In5TiSc4 [P4/mmm], (110)-oriented surface, t_film = 8.8 Å / DFT-LDA (remark: doubtful) / vacuum work function: 3.64 eV
CsCl-type NpAs [Pm-3m], (110) surface, 14.6 Å film / MS-PBEl (remark: doubtful: it includes the strain energy of another functional's geometry) / E_surf: 0.92 J/m2
AuPd4Nb5 [P4/mmm], (110)-oriented surface, t_film = 3.9 Å / HISS / theoretical band-gap energy: 0.00 eV
CuAuRh2Sc4 [R-3m], (10-10)-oriented surface, t_film = 6.6 Å / HSE (remark: doubtful: it includes the strain energy of another functional's geometry) / E_surf: 1.54 J/m2
Al6Co5Fe [Cmmm], (010)-oriented surface, t_film = 6.0 Å / DFT-LDA / density of states N(E) averaged over approximately EF ± 0.2 eV: 1.097 states/eV per atom / spin polarisation near the Fermi level: -44.56 % / maximum site-projected spin moment: 1.437 Bohr magnetons
SnHfS2Te2 [P-3m1], neutral sulfur vacancy defect (v_S), pure-element reservoirs, 24-atom supercell / r2SCAN+D3(BJ) / E_form: 2.05 eV
Mg8Pt2Bi3 [Cmmm] / GGA-PBEsol / V/N: 23.4 Å^3/atom
Li2InSbSe4 [I-4m2], (100) surface, 5.6 Å film / DFT-LDA / conduction band minimum below the vacuum level: 4.33 eV
Pd5Ni4 [Immm], (010) surface, 8.0 Å film / MEAM (force field) / E_surf: 1.71 J/m2
CaCo4P2 [P42/mnm], Zr substituting for Ca, 1 in 4 / r²SCAN / substitution energy E_sub: -0.97 eV
Li2Ti3O7 [P21/m], Ta substituting for Ti (site 3 of 3), 1 in 12 / r²SCAN / cell length a: 7.562 angstrom / cell length b: 3.747 angstrom / c-axis lattice parameter: 9.410 angstrom / average of the 5 shortest interatomic distances from the doping site: 1.946 angstrom / relative change in mean atomic volume: 1.436 %
Hf3C2N [P-3m1], neutral nitrogen vacancy defect (v_N), 54-atom simulation cell / r²SCAN / density of states N(E) averaged over approximately EF ± 0.4 eV: 0.153 states/eV per atom
Y2RhNiAl [Imm2] / PET-OMat-S (machine-learned potential) / enthalpy of formation: -0.73 eV per atom
PdCa3Ge3 [Cmcm], neutral germanium interstitial (Ge_i), 28-atom simulation cell / r²SCAN (remark: doubtful: a label or description may not fit the structure that was computed) / maximum host-atom displacement: 1.553 angstrom
Ti2Ge [P4/nmm], Zr substituting for Ti (5-fold site), 1 in 16 / GGA-PBEsol / cell length a: 3.669 angstrom / c-axis lattice parameter: 7.157 angstrom / average of the 5 shortest interatomic distances from the doping site: 2.709 angstrom / relative change in mean atomic volume: 1.556 %
Ag4SSe [P4mm], Hg substituting for Ag, 1 in 16 / OFR2 / net μ_spin per cell: 0.926 Bohr magnetons / maximum site-projected spin moment: 0.162 Bohr magnetons
Hg4N2ICl [P63/mmc] / GGA-PBEsol (remark: doubtful) / mean clamped-ion dielectric constant: 5.602 / directionally averaged long-wavelength refractive index: 2.367
Ta2CuO6 [Imm2], substitutional silver on the copper site (Ag_Cu), 1 out of 4 / r2SCAN+rVV10 / net μ_spin per cell: 2 Bohr magnetons / maximum site-projected spin moment: 0.642 Bohr magnetons
RhTaP [Pnma], (001)-oriented surface, t_film = 7.1 Å / GGA-PBEsol / E_surf: 2.44 J/m2
Pd5V2 [C2/c], (001)-oriented surface, t_film = 7.0 Å / HSE (remark: doubtful) / vacuum work function: 4.25 eV
ZnHg2Cd2Se3S2 [Cm] / GGA-PBEsol / alloy formation enthalpy from the Cm parent compounds Cd2Hg2ZnS5 and Cd2Hg2ZnSe5: 3.580 meV atom⁻¹
Hf3VS2Se6 [Cm], sheet, 2 layers / rVV10 / cleaving energy: 0.42 J/m2
Hg8STe7 [Fmm2], neutral mercury interstitial (Hg_i), 32-atom simulation cell / r2SCAN0 / theoretical maximum bandgap in the neighbourhood of the Fermi energy: 1.140 eV / theoretical energy gap between occupied and unoccupied states: 1.140 eV
Al2CuPt [Fm-3m], neutral platinum vacancy defect (v_Pt), 32-atom simulation cell / TM / density of states N(E) averaged over approximately EF ± 0.4 eV: 0.234 states/eV per atom
MgSc3Pd12 [P4/mmm], neutral Pd vacancy (site 5 of 5), 32-atom cell / r2SCAN+D3(BJ) / density of states N(E) averaged over approximately EF ± 0.4 eV: 0.645 states/eV per atom
Ca2ScBiO6 [P21/c] / GGA-PBEsol / bulk modulus K: 141 GPa
Pd2CoNiGe2 [P-4m2] / r²SCAN / V/N: 13.5 Å^3/atom
NiPtCo2 [I4/mmm], (100)-oriented surface, t_film = 3.6 Å / GGA-PBEsol / spin polarisation near the Fermi level: -77.01 % / maximum site-projected spin moment: 1.967 Bohr magnetons
Pt8Te7Se [R3m] / rev-vdW-DF2 / enthalpy of formation: -0.31 eV per atom
Ga6ZnMg5 [Immm] / r²SCAN / cell length a: 4.199 angstrom / cell length b: 8.114 angstrom / c-axis lattice parameter: 12.67 angstrom
AgYBaS2Se [Cmcm], neutral selenium vacancy defect (v_Se), pure-element reservoirs, 36-atom supercell / HSE (remark: doubtful: it includes the strain energy of another functional's geometry) / E_form: 2.59 eV
SrVCoP2 [I-4m2] / WC / density of states N(E) averaged over approximately EF ± 0.2 eV: 0.826 states/eV per atom / spin polarisation near the Fermi level: 28.11 % / maximum site-projected spin moment: 0.578 Bohr magnetons